fluorite-type strontium dichloride [Fm-3m] was studied in HSE06@PBE, where its theoretical smallest valence-to-conduction band gap at the same k-point equals 6.843 eV. As measured, SrCl2 (Fm-3m) has a band gap of 7.5 eV.
Mg3STe2 [I-4m2] was studied in DFT (PBEsol), where its mass density equals 3.406 g/cm³, its average nearest-neighbour interatomic distance equals 2.633 Å, its lattice constant a equals 4.402 Å, its lattice constant c equals 18.13 Å and its mean distance between the magnesium site and the 4 closest atoms equals 2.676 Å.